Relaxed structures from a DFT study of Zn on Si's site near the interface of amorphous SiO2 on amorphous InGaZnO4 (model 2)

They can include metastable forms and reference structures, such as a clean host or a free molecule. Learned potentials proposed many of the starting structures, and made any amorphous part.

A periodic cell (Ga20In20O150Si34Zn21, charge -2), relaxed in HSE06:
245
Lattice="11 0 0 0 11 0 0 0 26.7144" pbc="T T T"
O 6.892 1.151 0.083
Zn 8.876 1.115 0.231
Zn 2.762 6.445 0.157
O 0.791 7.105 0.175
Zn 10.592 3.385 0.512
O 7.162 3.703 0.516
In 10.923 9.021 0.523
O 6.642 6.771 0.685
Zn 5.492 10.916 0.657
O 6.665 9.364 0.919
O 9.589 10.538 1.028
Ga 2.536 10.619 1.116
Zn 2.265 2.746 1.645
Zn 0.091 6.112 1.644
O 9.375 2.417 1.719
O 3.845 6.417 1.742
O 0.786 4.146 1.921
O 1.55 9.262 1.858
O 4.144 0.184 1.995
O 1.515 0.995 2.034
O 9.064 5.463 1.979
O 9.725 8.087 2.131
In 8.197 9.545 2.391
Zn 10.455 0.872 2.462
In 5.685 6.647 2.573
In 7.962 3.599 2.815
O 3.264 3.454 3.095
O 1.198 6.718 3.197
In 2.851 5.467 3.317
Ga 8.986 6.835 3.325
O 7.311 7.763 3.41
O 6.589 2.162 3.523
O 6.505 4.986 3.502
O 8.897 0.061 3.58
Ga 1.62 8.517 3.55
Ga 4.557 10.321 3.559
O 3.505 8.827 3.84
O 6.379 10.283 3.818
Zn 4.74 2.533 3.948
In 0.245 3.636 3.875
Zn 1.914 0.69 4.026
O 0.277 1.66 4.292
O 9.337 3.954 4.42
Ga 7.308 0.81 4.541
O 4.428 6.357 4.467
O 3.797 0.707 4.553
O 0.908 9.971 4.57
O 9.681 6.932 4.967
Zn 10.11 0.179 5.159
O 1.553 4.679 5.227
Ga 5.808 5.182 5.242
Zn 6.855 8.687 5.176
Ga 3.713 7.822 5.519
O 4.596 3.735 5.628
O 1.789 7.8 5.625
O 8.642 1.369 5.76
O 5.038 9.104 6.046
In 0.245 6.38 6.126
O 8.265 9.64 6.122
Ga 2.838 3.7 6.234
O 6.597 6.758 6.156
O 6.156 1.024 6.293
O 7.127 4.264 6.335
In 9.101 3.275 6.415
Ga 1.118 9.49 6.419
In 4.248 0.201 6.552
O 2.561 1.891 6.597
O 0.052 0.004 6.9
O 3.929 6.792 7.098
Zn 6.18 2.796 7.234
Ga 7.8 5.837 7.228
Zn 7.834 0.424 7.33
O 9.594 5.268 7.258
O 2.683 9.945 7.297
Ga 0.952 1.478 7.461
O 10.911 2.98 7.495
Zn 5.57 7.762 7.527
O 10.883 8.402 7.499
Ga 9.064 8.86 7.525
O 2.818 4.204 7.996
O 8.036 2.322 8.168
O 1.052 6.155 8.225
O 8.23 7.428 8.311
Ga 2.951 6.034 8.406
O 4.453 0.613 8.649
Zn 10.988 4.544 8.635
Zn 3.31 2.496 8.849
O 8.379 10.128 8.795
O 5.406 3.114 8.99
O 7.176 5.304 9.013
O 5.416 8.716 9.126
O 1.646 1.399 9.178
Ga 0.63 7.849 9.229
In 3.565 9.72 9.17
O 2.548 7.792 9.605
Ga 8.601 2.743 9.823
O 4.18 5.82 9.837
Ga 8.688 6.205 9.767
Ga 5.658 4.708 9.878
Zn 9.826 10.598 10.015
O 0.45 9.567 10.113
O 9.456 4.415 10.198
O 10.3 7.083 10.25
O 9.915 1.524 10.262
In 7.07 9.017 10.259
In 5.327 1.405 10.387
Ga 0.656 1.99 10.56
O 3.716 2.645 10.85
O 1.024 3.784 10.922
O 7.35 2.183 11.12
Ga 3.678 7.111 11.148
O 3.467 10.548 11.076
O 7.855 7.168 11.15
O 6.101 10.67 11.303
O 8.717 9.762 11.538
Ga 2.743 3.895 11.655
O 5.935 4.775 11.727
In 1.562 10.108 11.755
Zn 10.538 4.693 11.909
O 5.262 7.867 11.938
O 0.89 1.087 12.139
O 2.967 5.674 12.222
In 9.646 7.961 12.206
O 2.683 8.261 12.326
In 7.654 0.433 12.41
Zn 6.895 3.41 12.673
In 6.68 6.449 12.739
In 4.394 9.658 12.735
O 10.731 6.313 12.859
Zn 1.427 7.035 13.146
O 0.273 9.069 13.31
O 2.638 3.411 13.441
O 6.214 1.83 13.507
O 10.319 3.439 13.628
O 8.05 4.71 13.604
O 8.157 7.572 13.83
O 2.41 10.498 13.821
O 8.916 0.627 13.923
In 0.963 2.127 13.873
In 3.494 5.099 14.208
O 5.55 10.47 14.2
O 5.3 6.205 14.417
Si 1.113 9.848 14.488
Si 9.158 4.05 14.603
Si 5.606 0.98 14.746
O 2.167 6.476 15.025
O 0.144 0.038 15.051
O 4.157 1.558 15.2
Si 9.512 10.912 15.197
Si 8.164 8.053 15.368
O 9.018 9.404 15.422
O 8.316 2.966 15.473
O 4.023 8.198 15.626
O 1.634 2.485 15.716
Si 5.309 7.22 15.708
O 1.435 8.883 15.743
O 9.852 4.945 15.791
O 6.597 8.149 15.801
Si 2.509 7.723 16.002
O 6.565 1.115 16.062
Si 3.169 2.45 16.081
O 3.895 4.008 16.111
O 9.145 0.705 16.55
Si 7.96 1.793 16.512
O 8.789 7.127 16.519
O 5.134 6.209 16.963
Si 9.378 5.759 17.105
Si 4.657 4.735 17.401
O 3.185 2.011 17.62
O 2.508 7.377 17.564
O 5.907 3.867 17.852
O 7.923 2.347 18.028
O 8.256 4.977 17.969
O 10.547 6.123 18.162
O 0.786 0.777 18.353
Si 7.371 3.761 18.542
O 3.614 4.821 18.604
Si 2.047 1.778 18.727
Si 2.58 7.854 19.099
O 2.973 9.412 19.221
O 9.957 9.73 19.218
O 1.415 3.151 19.281
Si 10.925 0.023 19.515
Si 10.888 6.482 19.709
O 1.169 7.457 19.747
O 2.968 1.047 19.839
O 3.676 7.038 19.942
O 7.308 3.762 20.148
Si 3.789 5.442 20.097
O 9.988 1.093 20.305
Si 2.652 10.554 20.335
O 9.763 7.391 20.442
O 0.132 5.085 20.502
O 1.064 10.485 20.55
O 5.247 5.2 20.645
Si 9.401 8.958 20.576
Si 1.283 3.952 20.684
O 2.661 4.747 21
O 7.825 8.997 20.962
Si 6.438 4.408 21.36
O 3.445 10.351 21.674
Si 9.482 0.56 21.76
O 1.062 2.832 21.818
O 9.952 9.957 21.786
O 7.874 0.46 21.907
O 7.279 5.493 22.166
O 5.787 3.279 22.296
Si 7.416 9.924 22.258
O 5.839 9.785 22.352
Si 4.512 10.531 22.846
O 10.07 1.518 22.889
O 4.883 1.044 23.229
Si 0.488 2.243 23.214
O 9.349 4.657 23.459
Si 8.142 5.732 23.511
O 8.837 7.209 23.454
Si 5.259 2.559 23.631
O 8.079 9.617 23.713
O 1.322 1.112 24.029
O 0.56 6.028 23.962
O 3.85 9.756 24.052
O 0.457 3.453 24.245
O 3.907 3.213 24.267
Si 10.65 4.841 24.426
Si 8.947 8.461 24.468
O 6.424 2.668 24.753
O 7.29 5.591 24.842
Zn 0.998 7.531 24.924
O 10.431 8.81 24.984
O 2.924 7.729 25.376
Si 4.006 8.901 25.395
O 5.526 8.298 25.467
Si 1.096 1.094 25.663
Si 3.434 3.259 25.827
O 8.161 8.112 25.863
O 10.075 4.828 25.99
O 10.674 1.719 26.125
O 2.329 2.075 26.242
O 1.336 10.637 26.292
Si 6.323 2.621 26.387
O 2.81 4.58 26.376
Si 6.695 8.152 26.558
O 3.914 9.945 26.612
O 4.728 2.725 26.706
In 8.147 5.454 26.695

A periodic cell (Ga20In20O150Si34Zn21, charge +2), relaxed in HSE06:
245
Lattice="11 0 0 0 11 0 0 0 26.7144" pbc="T T T"
In 8.155 5.389 0.043
O 6.734 1.203 0.211
Zn 8.746 1.066 0.326
Zn 5.336 10.905 0.527
Zn 10.613 3.317 0.565
O 7.029 3.735 0.649
O 0.248 7.712 0.56
O 1.565 8.139 0.817
O 7.026 6.934 0.852
Ga 2.419 10.642 0.939
O 6.467 9.378 1.008
O 9.337 10.307 0.951
O 9.339 2.348 1.73
O 4.253 6.167 1.7
O 1.343 0.92 1.762
O 1.501 9.165 1.789
O 4.001 0.073 1.902
Zn 2.205 2.558 1.907
O 0.815 4.131 1.93
Zn 0.065 6.104 1.887
O 9.177 5.563 1.999
In 8.002 9.63 2.473
Zn 10.512 0.89 2.581
In 5.905 6.782 2.69
In 7.933 3.462 2.775
O 3.377 3.425 3.042
O 1.47 6.751 3.035
In 3.023 5.432 3.27
O 7.575 7.817 3.488
Ga 4.541 10.342 3.505
O 8.956 0.061 3.568
O 6.58 2.185 3.614
O 6.957 5.213 3.682
Ga 1.711 8.468 3.723
Ga 8.721 6.12 3.796
O 3.595 8.787 3.812
O 6.388 10.339 3.813
In 0.273 3.752 3.952
Zn 4.723 2.484 4.077
O 0.348 1.755 4.179
O 9.301 4.128 4.365
O 4.59 6.371 4.423
O 3.906 0.671 4.626
O 10.094 6.887 4.642
O 0.988 9.99 4.591
Zn 1.934 0.836 4.684
Ga 7.323 0.851 4.655
O 1.645 4.768 5.18
Zn 7.01 8.696 5.279
Zn 10.017 10.948 5.253
Ga 5.857 5.21 5.366
Ga 3.828 7.809 5.545
O 4.599 3.8 5.581
O 1.888 7.802 5.607
O 8.748 1.423 5.756
O 5.179 9.066 6.039
O 8.53 9.608 6.066
Ga 2.845 3.745 6.237
O 6.712 6.782 6.181
In 0.284 6.419 6.251
O 6.296 1.018 6.356
O 2.402 1.935 6.362
O 7.134 4.267 6.419
In 9.141 3.338 6.469
Ga 1.2 9.503 6.492
In 4.469 0.065 6.629
O 0.16 0.051 6.864
O 4.041 6.732 7.074
O 9.612 5.337 7.181
O 2.811 9.906 7.285
Zn 6.275 2.79 7.392
Ga 7.823 5.85 7.362
Zn 8.019 0.544 7.463
Ga 0.946 1.567 7.506
O 10.965 3.1 7.487
O 10.969 8.406 7.51
Zn 5.633 7.751 7.614
Ga 9.139 8.899 7.636
O 2.894 4.208 7.987
O 8.13 2.405 8.214
O 1.113 6.154 8.26
Ga 3.019 6.059 8.436
O 8.275 7.458 8.357
O 4.466 0.684 8.656
Zn 0.088 4.546 8.811
O 8.473 10.199 8.789
Zn 3.38 2.574 8.948
O 5.451 3.139 9.077
O 7.215 5.341 9.087
O 5.474 8.851 9.093
O 1.714 1.486 9.162
Ga 0.7 7.895 9.316
In 3.576 9.783 9.256
O 2.608 7.819 9.597
Ga 8.659 2.768 9.922
O 4.242 5.876 9.852
Ga 8.737 6.249 9.867
Ga 5.697 4.735 9.973
O 0.528 9.641 10.122
Zn 9.836 10.61 10.139
O 10.008 1.554 10.216
O 9.514 4.459 10.222
O 10.336 7.155 10.279
In 5.323 1.427 10.497
In 6.973 8.972 10.469
Ga 0.734 2.017 10.603
O 3.734 2.704 10.915
O 1.064 3.848 10.871
O 3.491 10.617 11.135
O 7.394 2.198 11.166
Ga 3.726 7.129 11.214
O 7.889 7.16 11.239
O 6.101 10.71 11.359
O 8.701 9.768 11.582
Ga 2.75 3.95 11.734
O 5.957 4.807 11.791
In 1.58 10.154 11.832
O 5.338 7.946 11.914
Zn 10.598 4.706 11.996
O 0.945 1.147 12.185
O 3.033 5.714 12.286
In 9.661 7.988 12.318
O 2.73 8.295 12.35
In 7.618 0.434 12.531
Zn 6.928 3.436 12.729
In 4.377 9.688 12.843
O 10.801 6.358 12.876
In 6.705 6.455 12.851
Zn 1.468 7.11 13.274
O 0.316 9.094 13.367
O 6.204 1.874 13.534
O 2.564 3.486 13.498
O 10.329 3.474 13.648
O 8.08 4.766 13.601
O 8.978 0.704 13.932
O 8.164 7.636 13.885
O 2.444 10.502 13.875
In 0.953 2.15 13.976
O 5.646 10.51 14.207
In 3.464 5.131 14.329
O 5.266 6.292 14.451
Si 9.17 4.105 14.626
Si 1.135 9.884 14.566
Si 5.633 1.018 14.795
O 0.167 0.099 15.069
O 4.164 1.542 15.229
O 2.186 6.549 15.159
Si 9.528 10.992 15.236
Si 8.159 8.134 15.426
O 9 9.496 15.444
O 8.308 3.039 15.49
O 4.019 8.293 15.693
O 1.682 2.489 15.802
O 9.867 5.023 15.775
Si 5.289 7.291 15.763
O 6.591 8.199 15.85
O 1.427 8.942 15.833
O 6.595 1.174 16.096
Si 2.524 7.81 16.145
Si 3.216 2.429 16.163
O 3.949 3.989 16.155
O 9.18 0.808 16.576
Si 7.976 1.879 16.557
O 8.807 7.205 16.551
O 5.068 6.258 16.99
Si 9.417 5.832 17.1
Si 4.645 4.776 17.453
O 3.267 1.962 17.697
O 2.556 7.567 17.725
O 5.925 3.994 17.962
O 8.32 5.054 18.002
O 7.924 2.443 18.064
O 10.639 6.202 18.089
O 0.865 0.703 18.297
Si 7.41 3.867 18.593
O 3.528 4.828 18.593
Si 2.073 1.728 18.75
O 9.975 9.712 19.018
O 1.359 3.108 19.201
Si 2.591 7.86 19.312
Si 10.89 0.016 19.398
Si 10.837 6.501 19.669
O 2.98 9.38 19.662
O 1.157 7.398 19.885
O 2.893 1.041 19.971
O 9.887 1.096 20.092
Si 3.664 5.338 20.127
O 3.682 6.944 20.075
O 7.368 3.894 20.21
O 9.643 7.408 20.3
Si 9.243 8.969 20.294
O 10.948 5.052 20.411
O 7.617 9.056 20.427
Si 1.105 3.926 20.568
O 0.888 10.539 20.598
Si 2.488 10.611 20.593
O 5.02 4.831 20.743
O 2.446 4.737 20.987
Si 6.341 4.253 21.404
O 7.639 0.53 21.471
Si 9.256 0.569 21.491
O 9.631 9.95 21.575
O 5.454 10.035 21.552
Si 7.056 10.011 21.629
O 0.829 2.818 21.705
O 3.019 10.591 22.11
O 5.935 2.945 22.269
O 6.86 5.42 22.374
O 9.792 1.487 22.701
Si 4.475 10.448 22.758
Si 0.194 2.219 23.042
O 7.401 9.569 23.166
O 8.483 7.25 23.372
O 5.059 0.761 23.511
Si 5.358 2.343 23.626
O 9.015 4.711 23.587
Si 7.813 5.795 23.604
O 4.37 9.262 23.846
O 1.065 1.148 23.905
Si 8.432 8.703 24.05
O 3.925 2.992 24.089
O 0.156 3.429 24.109
O 0.248 6.069 24.087
Si 10.373 4.794 24.432
O 9.859 9.357 24.367
Zn 1.952 6.135 24.612
O 6.409 2.695 24.835
O 7.106 5.751 25.043
O 2.91 7.568 25.344
Si 3.972 8.773 25.302
Si 0.945 1.216 25.519
Si 3.385 3.251 25.585
O 7.809 8.561 25.583
O 2.98 4.814 25.721
O 5.24 7.898 25.923
O 10.516 1.686 26.119
O 2.148 2.263 26.053
O 10.016 4.751 26.059
O 1.22 10.695 26.087
In 10.518 9.444 26.234
O 3.755 10.018 26.314
Si 6.202 2.67 26.448
Zn 3.913 6.298 26.611
Si 6.666 8.192 26.627
O 4.579 2.859 26.655

A periodic cell (Ga20In20O150Si34Zn21, charge -1, net moment 1 μB), relaxed in HSE06:
245
Lattice="11 0 0 0 11 0 0 0 26.7144" pbc="T T T"
In 8.166 5.44 0.033
Zn 3.084 6.332 0.023
O 6.826 1.19 0.086
Zn 8.796 1.188 0.228
O 0.688 7.099 0.213
Zn 10.611 3.355 0.532
O 7.118 3.728 0.546
In 10.753 9.123 0.505
Zn 5.441 10.95 0.631
O 6.692 6.788 0.731
O 6.587 9.38 0.937
O 9.463 10.61 1.039
Ga 2.488 10.533 1.058
O 9.342 2.442 1.721
Zn 2.249 2.596 1.698
Zn 0.084 5.99 1.716
O 3.901 6.328 1.711
O 1.524 9.073 1.695
O 0.809 4.071 1.946
O 4.079 0.06 1.97
O 1.464 0.858 2.022
O 9.102 5.48 2.005
O 9.648 8.152 2.092
In 8.1 9.587 2.428
Zn 10.385 0.888 2.496
In 5.703 6.636 2.608
In 7.956 3.584 2.867
O 3.283 3.391 3.059
O 1.234 6.666 3.134
In 2.873 5.398 3.299
Ga 8.988 6.883 3.318
O 7.302 7.769 3.439
O 6.579 2.145 3.539
O 6.53 4.981 3.528
Ga 1.607 8.466 3.497
O 8.869 0.07 3.611
Ga 4.54 10.27 3.56
O 3.484 8.768 3.778
O 6.364 10.281 3.812
In 0.253 3.613 3.929
Zn 1.896 0.633 4.033
Zn 4.734 2.499 3.978
O 0.267 1.624 4.261
O 9.341 3.934 4.444
O 4.426 6.328 4.443
O 3.787 0.67 4.534
O 0.905 9.918 4.502
Ga 7.28 0.807 4.589
O 9.748 6.953 4.92
Zn 10.073 0.158 5.179
O 1.581 4.669 5.21
Zn 6.847 8.674 5.211
Ga 5.806 5.164 5.264
Ga 3.692 7.788 5.495
O 4.586 3.724 5.614
O 1.776 7.769 5.59
O 8.63 1.365 5.791
O 5.009 9.083 5.996
O 8.27 9.628 6.124
Ga 2.839 3.687 6.247
In 0.23 6.373 6.168
O 6.588 6.743 6.167
O 6.145 1.007 6.301
In 9.094 3.269 6.447
O 7.115 4.248 6.356
Ga 1.12 9.458 6.382
In 4.226 0.199 6.552
O 2.551 1.873 6.562
O 0.08 10.987 6.852
O 3.917 6.761 7.072
Zn 6.188 2.777 7.271
O 9.588 5.264 7.254
Ga 7.785 5.824 7.256
O 2.68 9.918 7.274
Zn 7.834 0.418 7.368
Ga 0.955 1.465 7.455
O 10.928 2.981 7.476
Zn 5.535 7.753 7.521
O 10.885 8.389 7.487
Ga 9.063 8.851 7.54
O 2.82 4.191 8.003
O 8.036 2.317 8.189
O 1.05 6.141 8.229
O 8.232 7.414 8.313
Ga 2.952 6.028 8.409
O 4.434 0.623 8.642
Zn 10.996 4.523 8.664
O 8.381 10.117 8.801
Zn 3.307 2.494 8.873
O 5.404 3.108 9.01
O 7.186 5.289 9.03
O 5.415 8.744 9.093
O 1.643 1.392 9.17
Ga 0.635 7.853 9.235
In 3.549 9.727 9.168
O 2.552 7.787 9.588
Ga 8.6 2.738 9.848
O 4.2 5.834 9.822
Ga 8.698 6.202 9.781
Ga 5.662 4.703 9.897
Zn 9.817 10.587 10.042
O 0.46 9.576 10.105
O 9.468 4.41 10.2
O 10.302 7.093 10.249
O 9.923 1.518 10.251
In 7.043 8.998 10.284
In 5.314 1.396 10.403
Ga 0.661 1.985 10.562
O 3.706 2.64 10.862
O 1.026 3.786 10.905
O 7.35 2.179 11.133
Ga 3.691 7.113 11.143
O 3.469 10.556 11.071
O 7.861 7.16 11.158
O 6.095 10.668 11.303
O 8.705 9.754 11.545
Ga 2.738 3.897 11.665
O 5.937 4.777 11.741
In 1.565 10.116 11.758
Zn 10.548 4.686 11.925
O 5.283 7.883 11.911
O 0.897 1.095 12.144
O 2.98 5.678 12.213
In 9.648 7.961 12.221
O 2.696 8.265 12.314
In 7.637 0.423 12.431
Zn 6.905 3.414 12.686
In 4.391 9.661 12.74
In 6.689 6.45 12.751
O 10.745 6.316 12.853
Zn 1.434 7.05 13.15
O 0.286 9.071 13.311
O 2.628 3.43 13.45
O 6.22 1.835 13.51
O 10.322 3.44 13.632
O 8.056 4.712 13.618
O 8.17 7.572 13.839
O 2.422 10.498 13.818
O 8.91 0.605 13.933
In 0.965 2.128 13.889
In 3.501 5.12 14.207
O 5.559 10.479 14.191
O 5.303 6.236 14.411
Si 1.122 9.856 14.491
Si 9.166 4.052 14.616
Si 5.612 0.986 14.749
O 0.153 0.052 15.043
O 2.178 6.499 15.024
O 4.164 1.575 15.192
Si 9.521 10.902 15.206
Si 8.175 8.052 15.379
O 9.064 9.382 15.438
O 8.333 2.961 15.486
O 4.031 8.23 15.614
O 1.649 2.505 15.725
Si 5.317 7.254 15.702
O 9.867 4.948 15.799
O 6.605 8.185 15.791
O 1.44 8.9 15.752
Si 2.523 7.745 16.003
O 6.569 1.115 16.065
Si 3.188 2.48 16.072
O 3.92 4.038 16.102
Si 7.967 1.786 16.519
O 8.754 7.103 16.535
O 9.149 0.693 16.557
O 5.145 6.243 16.957
Si 9.402 5.76 17.119
Si 4.692 4.761 17.392
O 3.219 2.065 17.616
O 2.541 7.403 17.565
O 5.959 3.907 17.819
O 7.927 2.332 18.038
O 8.333 4.954 18.028
O 10.587 6.172 18.146
O 0.809 0.833 18.322
Si 7.397 3.754 18.55
O 3.674 4.829 18.619
Si 2.068 1.831 18.706
Si 2.63 7.878 19.099
O 3.02 9.437 19.231
O 9.986 9.781 19.181
O 1.431 3.194 19.276
Si 10.949 0.077 19.478
Si 10.926 6.52 19.694
O 2.983 1.091 19.815
O 1.222 7.475 19.755
O 3.734 7.06 19.933
Si 3.824 5.464 20.106
O 7.287 3.734 20.157
O 10.015 1.143 20.281
Si 2.669 10.601 20.309
O 9.812 7.442 20.43
O 0.14 5.124 20.5
Si 9.443 9.007 20.536
O 1.08 10.522 20.512
Si 1.296 3.996 20.675
O 5.255 5.205 20.723
O 7.863 9.033 20.9
O 2.668 4.797 20.997
Si 6.428 4.349 21.387
Si 9.499 0.611 21.729
O 3.433 10.456 21.675
O 1.073 2.887 21.825
O 9.969 10.007 21.763
O 7.888 0.499 21.869
O 7.294 5.381 22.239
O 5.856 9.79 22.232
Si 7.433 9.956 22.182
O 5.756 3.186 22.28
Si 4.54 10.487 22.81
O 10.066 1.58 22.867
Si 0.487 2.292 23.208
O 4.947 0.938 23.367
O 9.41 4.696 23.542
O 8.81 7.216 23.456
Si 5.249 2.5 23.64
Si 8.158 5.717 23.554
O 8.065 9.638 23.657
O 3.884 9.546 23.909
O 1.289 1.131 24.027
O 0.616 6.092 24.096
O 3.858 3.109 24.235
O 0.499 3.488 24.269
Si 8.894 8.485 24.443
Si 10.709 4.878 24.501
O 6.391 2.733 24.77
Zn 1.023 7.706 24.849
O 7.326 5.609 24.902
O 10.388 8.814 24.999
Si 3.995 8.921 25.368
O 2.862 7.786 25.485
O 5.455 8.225 25.551
Si 1.036 1.093 25.65
Si 3.377 3.215 25.786
O 8.112 8.203 25.849
O 10.62 1.729 26.111
O 10.151 4.883 26.076
O 2.743 4.578 26.213
O 2.275 2.053 26.27
O 1.236 10.615 26.259
Si 6.269 2.668 26.4
O 3.871 10.109 26.434
Si 6.675 8.16 26.594
O 4.669 2.763 26.708

A periodic cell (Ga20In20O150Si35Zn20), relaxed in r2SCAN:
245
Lattice="11 0 0 0 11 0 0 0 26.7144" pbc="T T T"
O 4.627 2.887 0.021
In 8.065 5.428 0.001
O 6.716 1.144 0.149
O 0.796 7.045 0.168
Zn 8.753 1.167 0.33
Zn 2.688 6.226 0.36
O 7.147 3.651 0.53
Zn 10.56 3.381 0.604
O 6.455 6.644 0.63
O 9.081 10.348 0.641
Zn 5.336 10.877 0.554
In 10.78 9.253 0.756
O 6.315 9.216 0.892
Ga 2.425 10.643 1.172
Zn 10.963 6.123 1.733
O 9.332 2.402 1.78
Zn 2.208 2.657 1.759
O 3.759 6.445 1.815
O 4.054 0.176 1.947
O 0.775 4.175 1.926
O 1.517 9.195 1.857
O 9.01 5.489 1.973
O 1.383 0.954 2.146
O 9.65 8.088 2.096
In 7.977 9.553 2.291
In 5.63 6.663 2.603
Zn 10.422 1.05 2.752
In 7.906 3.613 2.843
O 3.256 3.462 3.087
O 1.157 6.726 3.146
In 2.81 5.468 3.446
Ga 8.93 6.859 3.356
O 7.267 7.777 3.389
O 8.921 0.001 3.47
O 6.555 2.149 3.501
O 6.467 4.995 3.507
Ga 4.53 10.33 3.516
Ga 1.586 8.509 3.617
O 6.372 10.296 3.743
O 3.479 8.845 3.832
In 0.23 3.729 3.935
Zn 4.724 2.543 3.957
Zn 1.885 0.774 4.278
O 0.252 1.76 4.43
O 9.294 4.016 4.418
O 3.825 0.717 4.529
Ga 7.278 0.818 4.537
O 4.432 6.388 4.477
O 0.849 9.998 4.585
O 9.699 6.976 4.949
O 1.585 4.735 5.24
Zn 6.879 8.675 5.192
Zn 9.956 10.888 5.213
Ga 5.791 5.182 5.267
Ga 3.714 7.862 5.538
O 4.57 3.731 5.612
O 1.775 7.797 5.57
O 8.662 1.327 5.701
O 5.088 9.11 6.014
O 8.39 9.601 6.021
O 6.615 6.759 6.14
Ga 2.817 3.659 6.242
In 0.203 6.396 6.209
O 6.19 1.014 6.269
O 7.116 4.246 6.318
O 2.47 1.836 6.443
In 9.119 3.253 6.407
Ga 1.1 9.481 6.442
In 4.281 0.18 6.538
O 0.007 10.965 6.931
O 3.938 6.782 7.071
Ga 7.8 5.817 7.234
O 2.714 9.888 7.231
Zn 6.187 2.79 7.25
O 9.598 5.264 7.264
Zn 7.863 0.46 7.354
Ga 0.912 1.466 7.433
O 10.937 3.008 7.472
Zn 5.59 7.733 7.535
O 10.886 8.35 7.479
Ga 9.064 8.849 7.533
O 2.832 4.16 7.994
O 8.057 2.33 8.133
O 1.077 6.123 8.235
O 8.208 7.427 8.306
Ga 2.977 6.011 8.396
O 4.434 0.631 8.61
Zn 0.044 4.502 8.719
O 8.372 10.138 8.744
Zn 3.329 2.479 8.871
O 5.419 3.087 8.991
O 7.205 5.264 9.002
O 1.666 1.379 9.125
O 5.419 8.747 9.078
Ga 0.664 7.833 9.238
In 3.548 9.729 9.157
O 2.58 7.779 9.568
Ga 8.607 2.733 9.814
O 4.239 5.827 9.789
Ga 8.717 6.179 9.762
Ga 5.686 4.678 9.887
O 0.494 9.581 10.043
Zn 9.835 10.573 9.983
O 9.934 1.504 10.186
O 9.473 4.397 10.199
O 10.32 7.079 10.228
In 7.04 8.958 10.297
In 5.31 1.37 10.415
Ga 0.671 1.977 10.518
O 3.701 2.633 10.841
O 1.021 3.803 10.813
O 7.363 2.169 11.096
Ga 3.739 7.112 11.112
O 7.889 7.124 11.147
O 3.502 10.594 11.052
O 6.112 10.646 11.305
O 8.739 9.74 11.493
Ga 2.724 3.902 11.618
O 5.938 4.75 11.731
In 1.584 10.124 11.724
Zn 10.55 4.662 11.92
O 5.334 7.881 11.876
O 0.899 1.099 12.104
O 2.994 5.68 12.165
In 9.678 7.949 12.211
O 2.732 8.268 12.276
In 7.679 0.413 12.404
Zn 6.936 3.398 12.664
In 6.727 6.421 12.748
In 4.415 9.659 12.736
O 10.776 6.293 12.841
Zn 1.477 7.019 13.079
O 0.308 9.081 13.263
O 2.6 3.42 13.398
O 6.247 1.823 13.479
O 10.342 3.446 13.619
O 8.081 4.721 13.578
O 8.208 7.565 13.825
O 2.456 10.498 13.79
O 8.984 0.639 13.882
In 0.967 2.097 13.883
In 3.533 5.082 14.162
O 5.606 10.461 14.187
O 5.325 6.22 14.383
Si 1.153 9.844 14.456
Si 9.183 4.066 14.601
Si 5.643 0.977 14.731
O 0.198 0.052 15.018
O 2.191 6.468 14.951
O 4.188 1.565 15.161
Si 9.56 10.919 15.168
Si 8.197 8.064 15.362
O 9.073 9.407 15.397
O 8.329 2.976 15.453
O 4.038 8.209 15.582
O 1.67 2.482 15.72
Si 5.336 7.242 15.675
O 1.448 8.87 15.708
O 9.865 4.963 15.798
O 6.62 8.181 15.759
Si 2.526 7.705 15.943
O 6.603 1.109 16.046
Si 3.212 2.457 16.059
O 3.928 4.025 16.073
O 9.199 0.719 16.517
Si 7.999 1.792 16.493
O 8.785 7.138 16.538
O 5.176 6.229 16.934
Si 9.393 5.773 17.123
Si 4.706 4.746 17.36
O 2.517 7.318 17.498
O 3.276 2.041 17.606
O 5.956 3.86 17.785
O 7.972 2.331 18.015
O 8.296 4.973 18.01
O 10.558 6.159 18.188
O 0.911 0.781 18.394
Si 7.396 3.738 18.522
O 3.692 4.824 18.594
Si 2.169 1.798 18.738
Si 2.628 7.864 19.008
O 2.982 9.438 19.056
O 1.526 3.164 19.305
O 10.099 9.752 19.301
Si 0.082 0.041 19.585
Si 10.953 6.504 19.722
O 1.247 7.464 19.728
O 3.114 1.062 19.836
O 3.763 7.096 19.855
O 7.272 3.681 20.131
Si 3.87 5.504 20.059
Si 2.818 10.536 20.249
O 10.143 1.134 20.358
O 0.205 5.103 20.523
O 9.88 7.421 20.54
O 1.246 10.511 20.618
Si 1.388 3.995 20.683
O 5.319 5.279 20.655
Si 9.541 8.997 20.661
O 2.742 4.835 20.994
O 7.966 9.037 21.087
Si 6.448 4.378 21.338
O 3.814 10.196 21.434
Si 9.607 0.632 21.808
O 1.207 2.893 21.86
O 10.098 10.03 21.859
O 7.994 0.513 21.993
O 7.394 5.396 22.132
O 5.737 3.313 22.316
Si 7.59 9.974 22.377
O 6.043 9.74 22.662
Si 4.622 10.469 22.781
O 10.152 1.651 22.92
O 4.882 1.009 23.144
Si 0.592 2.331 23.237
O 9.514 4.738 23.457
Si 8.19 5.682 23.488
O 8.818 7.201 23.48
Si 5.202 2.521 23.606
O 8.358 9.707 23.814
O 3.765 9.725 23.902
O 1.333 1.177 24.122
O 3.803 3.08 24.244
O 0.62 3.58 24.265
O 0.56 6.209 24.324
Si 10.686 4.846 24.549
Si 8.875 8.386 24.557
O 6.324 2.633 24.779
O 7.333 5.472 24.807
O 2.321 8.035 25.166
O 10.45 8.456 25.184
Si 0.8 7.444 25.31
Si 3.688 8.958 25.291
O 5.059 8.065 25.53
Si 0.991 1.173 25.731
Si 3.339 3.286 25.79
O 7.862 8.074 25.787
O 10.558 1.811 26.129
O 2.699 4.696 26.06
O 10.069 4.841 26.066
O 2.229 2.145 26.362
Si 6.212 2.627 26.414
O 1.13 10.702 26.387
Si 6.376 8.028 26.505
O 3.672 10.024 26.485
